First-principles data

Calculations on HfTaV3W (P63mc) with DFT-r2SCAN yield a V/N of 16.0 Å³ per atom.
With DFT-r2SCAN, we obtain for BaCaTi₂O₆ (I4mm, #107) a V/N of 12.5 Å³ per atom.
Calculations on KBe₂H₅ (C2, #5) (non-spin-polarized) with DFT-r2SCAN yield a V/N of 11.3 Å³ per atom.
Calculations on AgTaCl₆ (R-3, #148) with DFT-r2SCAN yield a V/N of 25.1 Å³ per atom.
With DFT-r2SCAN, we obtain for TlFeBr₂F (I4/mmm, #139) a V/N of 35.4 Å³ per atom.
With DFT-PBE, we obtain for FeVO₃(TeO₃) (Pm, #6) a V/N of 23.1 Å³ per atom.
With r2SCAN+U, we obtain for La₂MnVO₆ (R-3, #148) a V/N of 12.4 Å³ per atom.
Calculations on TeOBr₂Cl₂ (P1, #1) with optB86b-vdW yield a V/N of 28.3 Å³ per atom.